Calculated properties

* Na3As-type Li3P, copper incorporated on the lithium sublattice (Cu_Li), 2b position, fractional coordinates 0, 0, 0.25, optimal growth conditions for forming the defect: r²SCAN with HSE06 band edges formation energy with Fermi level in mid gap 0.16 eV
* BaP4Te2(100) surface in Pnma, #62, outermost layer Te, subsurface Ba: r²SCAN+rVV10 surface energy 0.42 J/m2
* antifluorite K2PtCl6(111) surface in Fm-3m, #225, outermost layer KCl3, subsurface Pt: r²SCAN+rVV10 surface energy 0.18 J/m2
* Cu2CdGeSe2S2(010) surface in Fmm2, #42, outermost layer half a plane of Cu, subsurface Se, from the bulk band edges: HSE electron affinity 4.69 eV
* wurtzite ZnO in P63mc, #186, fluorine incorporated on the oxygen sublattice adjacent to nitrogen incorporated on the oxygen sublattice (F_O–N_O): HSE binding energy (positive if they attract) (F_O(+1) + N_O(0) → F_O–N_O(+1)) 0.11 eV, binding energy (positive if they attract) (F_O(+1) + N_O(-1) → F_O–N_O(0)) 0.55 eV
* Li2Pt(IO3)6 in P3, #143, oxygen self-interstitial (O_i): r²SCAN with HSE06 band edges zero phonon line (hole capture at charge -2) 1.90 eV, relaxation energy (hole capture at charge -2) 0.48 eV, mean phonon energy (hole capture at charge -2) 42 meV, lower bound on the Huang Rhys factor (hole capture at charge -2) 11.3, classical barrier to nonradiative capture (hole capture at charge -2) 1.07 eV, emission peak if radiative (hole capture at charge -2) 1.43 eV
* SrO3 in Aea2, Sr vacancy, in equilibrium with the phases into which the crystal would decompose: r²SCAN with HSE06 band edges (remark: further charges may be stable) formation energy with Fermi level in mid gap 0.32 eV
* Hf3ZrGa2 in Fmm2, (010) surface, ending in Hf over 2 Ga: r²SCAN work function 3.47 eV
* SrMg2N2 in P-3m1, #164, aluminum incorporated on the magnesium sublattice (Al_Mg): HSE transition level above valence band (+1/0) 2.90 eV, transition level below conduction band (+1/0) 0.01 eV
* Ga4SiO8 in C2/m, #12, gallium vacancy (V_Ga), 4i Wyckoff site with reduced coordinates (0.46, 0, 0.28): r²SCAN with HSE06 band edges transition level above valence band (-2/-3) 2.89 eV, transition level below conduction band (-2/-3) 1.70 eV
* monoclinic NiCo2Se4, pair of Co_Ni and Ni_Co antisite defects, charge: 0: r²SCAN energy to exchange two nearby atoms 0.13 eV
* CuPt-ordered InGaP2 in R3m, Sn on In's site: HSE transition level above valence band (+1/0) 1.47 eV, transition level below conduction band (+1/0) 0.01 eV
* CuAlSnSe4 in I-4, #82, aluminum vacancy (V_Al), at the chemical potential limit most favorable to the defect: r²SCAN+rVV10 with HSE06 band edges (remark: further charges may be stable) formation energy with Fermi level at valence band top (charge -2) 3.88 eV, formation energy with Fermi level at valence band top (charge -3) 5.09 eV
* MgTe2O5 in Pbcn, #60, antimony incorporated on the tellurium sublattice (Sb_Te), at the chemical potential limit most favorable to the defect: r²SCAN with HSE06 band edges (remark: further charges may be stable) formation energy with Fermi level at valence band top (charge 0) 1.47 eV, formation energy with Fermi level at valence band top (charge -1) 2.29 eV
* CaZnSbF(102) surface in P4/nmm, #129, outermost layer ZnF, subsurface Sb, from the bulk band edges: HSE electron affinity 2.96 eV
* C22H14 in P21, #4, boron incorporated on the carbon sublattice (B_C), Wyckoff position 2a at (0.18, 0.66, 0.23), chemical potentials set by the host's decomposition phases: r²SCAN+rVV10 with HSE06 band edges formation energy with Fermi level in mid gap 1.33 eV